DFT results

Cs2HfF4I2 (space group I4/mmm) by PET-MAD-S 1.6 (machine-learned potential) => softest optical mode frequency at q = 0 (negative if unstable) -52.95 1/cm
intermetallic Sc$_2$PtPdGa$_2$ (space group P$\bar{6}$m2) by SevenNet-l3i5 (machine-learned potential) => bulk modulus B 117 GPa
C$_8$Si$_5$Ta$_3$ (space group P3m1) by PET-OMat-S (machine-learned potential) => atomic volume 11.9 Å³ per atom
CaMgNiGa2 (space group P4/mmm), at 6 GPa by DFT (r2SCAN) => a-axis length 4.478 angstrom, lattice parameter c 4.562 angstrom, density 4.765 g/cm^3, average nearest-neighbor distance 2.433 angstrom, min. Ca–1NN distance 3.166 angstrom, longest Ca bond length in the first coordination shell 3.196 angstrom